Computed values

MnRhTe (F-43m) by DFT-PBEsol (remark: without LO-TO splitting) -> highest optical phonon frequency at Γ 207 cm-1
Zr3NbC4 (Cmmm), Mn substituting for Zr (site 1 of 2), 1 in 12 by DFT-HSE06 -> DOS within ~0.4 eV of E_F 0.202 states/eV per atom, near-E_F spin polarization 19.83 %, net spin magnetization integrated over the cell 3.774 Bohr magnetons, maximum spin magnetic moment on a single atom 3.825 Bohr magnetons
F2O3Sr4 (C2/m) by SevenNet-l3i5+D3(BJ) (machine-learned potential) -> isotropic shear modulus μ (Hill approximation) 30.91 GPa, Hill-averaged Young's modulus 79.87 GPa, ν_H 0.292, polycrystalline P-wave velocity 4.983 km s⁻¹, isotropic aggregate V_S 2.700 km s⁻¹, Debye characteristic temperature from elastic data 336.2 K
ordered In0.5Ga1.5NAs (Cm) by DFT-PBEsol -> compression modulus 85 GPa
Pt6AuCu5 (Immm) by BEEF-vdW -> DOS within ~0.4 eV of E_F 1.000 states/eV per atom
AgAl3Co3Cu (P4mm) by AM05 -> DOS within ~0.4 eV of E_F 0.772 states/eV per atom, near-E_F spin polarization -52.76 %, maximum spin magnetic moment on a single atom 1.636 Bohr magnetons
gamma-cesium lead iodide (Pnma) by r2SCAN0 -> calculated energy band gap 4.10 eV
Fe2Si4Zr3 (C2/m), hafnium at the zirconium position (13-fold site), sublattice concentration 1/9 by DFT (LDA) (remark: doubtful: it includes the strain energy of another functional's geometry) -> substitutional energy 0.06 eV
Co2Fe6Ni3Pd (P2/m) by DFT-PBEsol (remark: doubtful) -> DOS within ~0.4 eV of E_F 1.048 states/eV per atom, near-E_F spin polarization -28.42 %
Ir2PdY4(10-11) slab (R-3m), slab thickness = 12.3 Å by DFT (LDA) -> WF 3.09 eV
MgLaCuGa2 (I-4m2), (100) surface, 6.4 Å film by SG4 -> DOS within ~0.2 eV of E_F 0.722 states/eV per atom
Au2OSr4 (I4/mmm) by TM -> DOS within ~0.4 eV of E_F 0.524 states/eV per atom
S5Sn4 (I4/m) by DFT-HSE06 -> DOS within ~0.4 eV of E_F 0.329 states/eV per atom
In7P6As (P1), Si substituting for P (site 1 of 3), 1 in 18 by DFT-HSE06 (remark: doubtful: the k-mesh, or the interpolation on it, may be too coarse) -> calculated largest energy gap near the Fermi level 1.079 eV
Ge3PbSe6 (Pm) by rev-vdW-DF2 -> average distance from Ge to its 6 nearest neighbors 2.742 Å, average distance from Pb to its 6 nearest neighbors 2.964 Å
Pt3Zn2(0001) slab (R-3m), slab thickness = 10.6 Å by DFT-PBEsol -> DOS within ~0.2 eV of E_F 0.500 states/eV per atom
AgTe8V4 (F-43m) by DFT-PBEsol -> compression modulus 55 GPa
AlTiZr2(110) slab (Fm-3m), slab thickness = 9.5 Å by DFT-PBEsol -> DOS within ~0.2 eV of E_F 1.401 states/eV per atom, near-E_F spin polarization 10.46 %, maximum spin magnetic moment on a single atom 0.456 Bohr magnetons
Zr5Ni2Pt (P-4m2) by vdW-DF3-opt1 (remark: doubtful: it includes the strain energy of another functional's geometry) -> E_mix (ref. Zr5Pt3 and Zr5Ni3, both P-4m2) -0.737 meV per atom
PbSSeSn (P2_1/m), neutral sulfur-on-lead antisite, 32-atom supercell, elemental reference states by DFT-r2SCAN -> E_form 2.46 eV
Co3Cu3Ta2 (Cm) by DFT-PBEsol -> compression modulus 229 GPa
CoGaMn2 (F-43m), platinum at the cobalt position, sublattice concentration 1/8 by DFT-PBEsol (remark: doubtful) -> substitutional energy -0.22 eV
BeCl3Tl(001) slab (C2/m), slab thickness = 10.5 Å by HSEsol -> ionization energy 7.76 eV
SrCa2Zn2 (I4/mmm), (100) surface, 9.8 Å film by DFT-PBEsol -> DOS within ~0.2 eV of E_F 0.891 states/eV per atom